First-principles data

With rev-vdW-DF2//r²SCAN+rVV10, we obtain for the reaction PH3(g) + Cl* → PH2* + HCl(g) (exchange with a surface group; the molecule's H atom bonds to the surface group's Cl atom, and the rest of the molecule stays on the surface) at a surface Ga atom on otherwise clean GaAs(001) with the c(4×4)α reconstruction (H on a neighbouring As, middle dimer of its block, 1.28 nm² cell) (remark: not checked against measurements; the barrier may be largely the molecule's release from another site) an activation barrier (from the adsorbed state) of 1.51 eV, a transition-state energy (relative to the separated reactants) of 0.81 eV and a reverse barrier (from the adsorbed products) of 0.09 eV.

With ωB97M(2) with measured sublimation enthalpies, we obtain for the reaction Pt(acac)2(g) + 19/2 O2(g) → Pt(s) + 6 CO2(g) + 4 CO(g) + 7 H2O(g) (acac: acetylacetonate) (remark: the same calculation in ωB97M-V missed its lab check) a reaction enthalpy at 298 K of -39.30 eV.

Calculations on a parallel bilayer of WSi2N4 midway between AbBcBbA BcCaCcB and AbBcBbA CaAbAaC stacking (under a vertical pressure of 8 GPa, sites lettered from the bottom, anions in capitals) with rev-vdW-DF2 (remark: not checked against measurements) yield an energy (enthalpy) relative to AbBcBbA BcCaCcB stacking of 38.83 meV per unit cell and an interlayer spacing between the facing atomic planes of 2.648 Å.

With r2SCAN meta-GGA, we obtain for a Ga atom (bonded to 4 O; 2.38 Å from the defect) at interstitial H (charge -1; as a hydroxyl; nearest metals Ga at 2.4 Å, Ga at 2.5 Å, Ga at 2.8 Å, In at 2.9 Å and In at 3.2 Å) in amorphous In-Ga oxide (In:Ga = 1:2) (remark: such values missed their lab check; a learned potential made the glass; metals trap two of the electrons, and in HSE06 such forms are almost never as stable as charge +1; includes a lasting rearrangement of the glass) a quadrupole coupling C_Q of ⁷¹Ga of 13.8 MHz and a field-gradient asymmetry η of 0.74.

Calculations on W on Hf's site next to a vacancy of O in monoclinic HfO2 (space group P21/c) (charge +2, spin 1, on the O site with 3 Hf at a mean 2.08 Å, about C1 symmetry, nucleus: O with 1 W at 2.00 Å and 2 Hf at 2.12 to 2.14 Å, 2.0 Å from the atom with the most spin) with HSE06 hybrid DFT (remark: the sign means little, as η is near 1) yield a quadrupole coupling eQVzz/h of ¹⁷O of 3.10 MHz and a field-gradient asymmetry η of 0.95.

With r²SCAN+rVV10 + harmonic transition-state theory on rescaled rev-vdW-DF2 geometries and vibrations, we obtain for outward diffusion of N at the ferromagnetic Co(0001) surface (θ_N = 4.2 nm⁻² (2 atoms/cell), least-bound atom, IS: lowest minimum at depth 2.15–4.3 Å, FS: lowest subsurface minimum at depth ≤ 2.15 Å, rest of the adlayer still adsorbed) (remark: not checked against measurements) a log10 of the rate constant in s⁻¹ (200 °C) of -3.7, a log10 of the rate constant in s⁻¹ (300 °C) of -0.8 and a log10 of the rate constant in s⁻¹ (400 °C) of 1.3.

Calculations on a nearest-neighbor S_{N}–Ti_{Al} pair in w-AlN (charge +1, spin 1/2, about Cs symmetry, nucleus: Al with 4 N at 1.86 to 1.94 Å, 2.76 Å from the atom with the most spin, mean of 2 alike) with DD-PBE0 on HSE06 geometries (remark: the sign means little, as η is near 1) yield a quadrupole coupling eQVzz/h of ²⁷Al of -4.71 MHz.

Calculations on interstitial Mg in Dy2O3 (space group Ia-3) with DD-RSH-CAM (remark: this charge state isn't settled) yield a distance from the Mg atom to its nearest neighbour, O (charge -2) of 2.10 Å.

With r2SCAN meta-GGA, we obtain for vacancy-trapped nitrogen in Ag (space group Fm-3m, cubic) (N coordinated by 5 Ag) a shortest N-Ag distance of 2.17 Å and a distance of N from the nearest ideal Ag site (a vacated one) of 1.90 Å.

With r²SCAN+rVV10, we obtain for a free-standing (-111) film of 6 cation layers cut from monoclinic (P21/c) Hf0.5Zr0.5O2 (Hf and Zr in alternate planes, with 2 H2O taken up on each face, doped with 1 Ge for Hf per 44 Å² cell, dopants in the middle layers) (remark: not checked against measurements; sensitive to the arrangement of H; the k-mesh can miss a band edge) an ionisation energy (face with the higher vacuum level before doping) of 6.54 eV, an ionisation energy (face with the lower vacuum level before doping) of 6.49 eV, an electron affinity (face with the higher vacuum level before doping) of 2.52 eV, an electron affinity (face with the lower vacuum level before doping) of 2.46 eV and a calculated band gap (counting any surface states) of 4.02 eV.

With r2SCAN meta-GGA, we obtain for HfO2 (polar orthorhombic Pca2₁) doped with Be on 3.12% of the cation sublattice and charge-balanced by vacancies on 1.56% of O sites ((111) thin film under -2% epitaxial strain, equal biaxial, one Hf31BeO63 SQS supercell, single-domain, Cartesian 1 along the longest lattice vector of the polar cell, 3 along +P with fluorite as the zero of polarization) (remark: not checked against measurements) a piezoelectric constant e33 of -1.73 C/m², a piezoelectric constant e31 of -1.32 C/m², a piezoelectric constant e32 of -1.43 C/m², a piezoelectric constant e15 of -0.13 C/m² and a piezoelectric constant e24 of 0.59 C/m².

With r²SCAN+rVV10, we obtain for Zr(NMe2)4 adsorbed on fluorinated bixbyite In2O3(111), with 3.4 bridging F per nm² (coverage 0.56 per nm², intact) (remark: not checked against measurements; a bond of the surface opens) an adsorption energy (negative if bound) of -3.17 eV.